{"compound": "the reaction MoBr4* → MoBr3* + Br* on Mo(110) precovered with 5.3 Br per nm²", "system": "1.12 nm² cell", "method": "r2SCAN+rVV10//rev-vdW-DF2", "remark": "the same calculation in rev-vdW-DF2 missed its lab check on clean surfaces' barriers; it may split as it lands; the barrier may be too high, as the path starts above the reactants' lowest state; no saddle, and the path may rise further", "peak energy of the proposed reaction pathway with respect to the adsorbed reactant [eV]": 0.71}